formula, symmetry, functional, heat of formation [eV/atom], expt.
AlCoNi₆, P4/mmm, r2SCAN meta-GGA, -0.20, -
ZrAl2Si, I-4m2, r2SCAN meta-GGA, -0.46, -
CaMnSi2O6, C2/c, r2SCAN+U, -3.04, "formation enthalpy -2947.2 kJ/mol (clinopyroxene, 298 K)"
La₂Te, R3̄m, r2SCAN meta-GGA, -1.07, -
AlCu₂InS₂Se₂, P1, r2SCAN+rVV10, -0.71, -
PdScSi, Pnma, r2SCAN meta-GGA, -1.01, -
F₆PdY, P1̄, r2SCAN+rVV10, -2.90, -
Ga₁₁S₁₆, P4̄m2, r2SCAN meta-GGA, -0.68, -
Mg3MnS4, P-43m, r2SCAN meta-GGA, -1.50, -
CaO₅V₂, Pmmn, r2SCAN meta-GGA, -2.93, -
InPd₂Sm₂, P4/mbm, r2SCAN meta-GGA, -0.91, -
InMn₂Se₈W₃, Cm, r2SCAN meta-GGA, -0.49, -
O₆TaTeTl, P312, HSE06 hybrid DFT, -1.68, -
Cs₂O₁₁Sb₄, C2/m, HSE06 hybrid DFT, -1.53, -
PbAl4O7, Pmn21, r2SCAN meta-GGA, -2.91, -
BeNi₄Zn₃, P4/mmm, r2SCAN meta-GGA, -0.29, -
Ca3Zr2O7, Cmcm, r2SCAN+rVV10, -3.53, -
BaO₃Sr₂, P3̄m1, r2SCAN0, -2.87, -
Gd4Mo4O11, Pbam, r2SCAN meta-GGA, -2.89, -
zinc-blende gallium mononitride, -, HSE06 hybrid DFT, -0.55, "GaN (P63mc): formation enthalpy -37.7 kcal/mol, or -0.817 eV/atom (standard heat of formation extracted from N2 equilibrium pressure curve, equilibrium N2 pressure)"
Pb4Zr3TiO12, Pm, r2SCANh, -2.67, -
CuZn3GaS5, P1, r2SCAN meta-GGA, -0.86, -
Y3InO6, R-3, HSE06 hybrid DFT, -3.19, -
CoGa₃V₁₂, Pmmm, r2SCAN meta-GGA, -0.21, -
AlCuSeTe, Cc, HSE06 hybrid DFT, -0.65, -
ITaTe₄, P1̄, rev-vdW-DF2, -0.26, -
GaNV₂ MAX phase, -, DFT (PBEsol), -0.90, -
LuPtSn, P6̄2m, r2SCAN meta-GGA, -1.13, -
LaO₄Pd₂, I4₁/a, r2SCAN meta-GGA, -1.77, -
Au₄In₂Na, I4/mcm, r2SCAN meta-GGA, -0.32, -
IrSi, P213, r2SCAN meta-GGA, -0.60, IrSi (Pnma): formation enthalpy -134 kJ/mol (298 K)
Ti2AgC, P63/mmc, r2SCAN meta-GGA, -0.52, -